Computed values

Formula	Space group	Method	Calculated band gap with spin-orbit coupling [eV]
BiNi2O4	Fd-3m, #227	r²SCAN	0.00
GeTeSe	P2_1/m, #11	r²SCAN+rVV10	0.13
PTeO5	Pnma, #62	r²SCAN	0.00
Bi2RuO6	P4_2/mnm, #136	r²SCAN	0.00
Bi2Ge3Se6	R3m, #160	r²SCAN+rVV10	0.00
Ac	Fm-3m	r²SCAN	0.00
LaPdAu11	C2/m, #12	r²SCAN	0.00
PuRu2Si2	I4/mmm, #139	r²SCAN	0.00